DFT results

Q: What does r2SCAN give for Cu$_{2}$KCl$_{4}$ (space group Fddd)?
A: The mean atomic spin moment of copper including its induced spin density is 0.50 Bohr magnetons.

Task: estimate the r2SCAN result for Ni$_{2}$Sr$_{3}$O$_{6}$ (space group I4/mmm).
Answer: mean atomic spin moment of nickel including its induced spin density 0.97 Bohr magnetons

Task: estimate the r²SCAN+rVV10 result for CrS$_{6}$F$_{2}$ (space group C2/m).
Answer: mean atomic spin moment of chromium including its induced spin density 4 Bohr magnetons

Task: estimate the r2SCAN result for FeSbO4 (space group Cmmm).
Answer: mean atomic spin moment of iron including its induced spin density 4.91 Bohr magnetons

Task: estimate the r²SCAN+U result for K$_{3}$FeP$_{2}$O$_{8}$ (space group P-3m1).
Answer: mean atomic spin moment of iron including its induced spin density 5 Bohr magnetons

Q: What does r2SCAN give for PtBaGeO$_{6}$ (space group P312)?
A: The mean atomic spin moment of platinum including its induced spin density is 2 Bohr magnetons.

Q: What does r2SCAN give for Fe$_{4}$SrBaO$_{8}$ (space group Imm2)?
A: The mean atomic spin moment of iron including its induced spin density is 4.58 Bohr magnetons.

Task: estimate the r2SCAN result for Cu3NiO6 (space group Cmmm).
Answer: mean atomic spin moment of nickel including its induced spin density 1.16 Bohr magnetons

Q: What does r2SCAN give for CuCo$_{2}$Ge (space group I4/mmm)?
A: The mean atomic spin moment of cobalt including its induced spin density is 1.04 Bohr magnetons.

Task: estimate the r2SCAN result for LaMnN2 (space group Pmmn).
Answer: mean atomic spin moment of manganese including its induced spin density 3.61 Bohr magnetons

Q: What does r²SCAN+U give for Ga$_{2}$NiGeO$_{6}$ (space group C2/c)?
A: The mean atomic spin moment of nickel including its induced spin density is 2 Bohr magnetons.

Q: What does r²SCAN+U give for FeLuKO$_{3}$ (space group Cmcm)?
A: The mean atomic spin moment of iron including its induced spin density is 4 Bohr magnetons.

Q: What does r2SCAN give for GaV$_{6}$As (space group Pm-3)?
A: The mean atomic spin moment of vanadium including its induced spin density is 0.19 Bohr magnetons.

Q: What does r2SCAN give for ZnGdPO (space group R-3m)?
A: The mean atomic spin moment of gadolinium including its induced spin density is 7 Bohr magnetons.

Q: What does r²SCAN+U give for Rb2Ni(H2P2O7)2·2H2O (space group P-1)?
A: The mean atomic spin moment of nickel including its induced spin density is 2 Bohr magnetons.

Task: estimate the r2SCAN result for AuNiO$_{2}$ (space group P6$_{3}$/mmc).
Answer: mean atomic spin moment of nickel including its induced spin density 1.03 Bohr magnetons